| crystal | symmetry | functional | CBM effective mass [mₑ] |
|---|---|---|---|
| BeGeAs2 | I-42d | HSE06 with spin-orbit coupling where it matters, over all directions | 0.37 |